DFT results

## La8PdSn2 in C2/m
r2SCAN meta-GGA results
remark: doubtful: it relaxed to a cell whose proportions differ from the given one's by over 8%
V/N: 32.7 A^3/atom

## Ba1 Ge1 Ir1 Sn1 in P4/nmm, palladium substituting for iridium, 1 in 8
HSE06 hybrid DFT results
DOS near EF (about ±0.4 eV): 0.383 states/eV per atom

## Ag2 Hg1 Se3 Si1 Te1 in Cm, (010)-oriented surface, 8.3 Å film
DFT (PBEsol) results
specific surface energy: 0.28 J m-2

## bcc gold, substitutional cobalt dopant, 1.85% Co
DFT (PBEsol) results
DOS near EF (about ±0.4 eV): 0.334 states/eV per atom
spin polarisation near the Fermi level: -15.95 %
total spin moment per cell: 2.117 Bohr magnetons
largest local magnetic moment (spin contribution): 1.823 Bohr magnetons

## Fr2NaLiTe2 in P-4m2
PET-MAD-S 1.6 (machine-learned potential) results
V/N: 39.1 A^3/atom

## Ca1 Ga3 Pd2 in P6/mmm, neutral palladium vacancy defect, 36-atom cell, from the pure elements
r2SCAN+D3(BJ)-ATM results
E_f: 1.58 eV

## CaZn3F8 in Cm, neutral F vacancy (site 2 of 8), 36-atom cell
DFT-LDA results
remark: doubtful
total spin moment per cell: 0.000 Bohr magnetons
largest local magnetic moment (spin contribution): 0.000 Bohr magnetons

## Ag2 Ge1 La1 Sn1 in I4mm
PET-OMAD-S (machine-learned potential) results
frequency of the lowest Γ-point optical mode (negative values denote imaginary frequencies): 21.96 cm-1